formula & functional & remark & result \\
\hline
the gas-phase reaction Si(OtBu)4 → Si(OtBu)3 + OtBu & a collision-limit estimate on ωB97M(2)//PBE0-D3(BJ) & not checked against measurements & log10 of an upper bound on the high-pressure rate constant in s⁻¹ (200 °C) -37.4; log10 of an upper bound on the high-pressure rate constant in s⁻¹ (300 °C) -27.0; log10 of an upper bound on the high-pressure rate constant in s⁻¹ (400 °C) -19.8 \\
CF$_{2}$C(O)CHC(CF$_{3}$)(O)O/Cu(111) & r2SCAN+rVV10//rev-vdW-DF2 & the same calculation in rev-vdW-DF2 missed its lab check & formation energy (against H2O(g), CH4(g), HF(g) and H2(g)) 10.87 eV \\